Simulation summary

r2SCAN meta-GGA run on HfMo2N4 (Pnnm) finished: volume = 11.2 Å³ per atom
r²SCAN+rVV10 run on CuAl5S8 (P-3m1), no spin finished: volume = 19.2 Å³ per atom
r²SCAN+rVV10 run on Ta₄₉As₆Se₁₇ (Pmm2) finished: volume = 18.4 Å³ per atom
r²SCAN+rVV10 run on chalcopyrite CdSnP2 (I-42d) finished: volume = 25.2 Å³ per atom